First-principles data

According to r²SCAN-L, zinc-blende gallium(III) nitride has a computed minimum vertical gap between the valence and conduction bands of 1.78 eV. Experiment gives GaN (F-43m) a band gap of 3.3 eV (zincblende, 0 K, direct).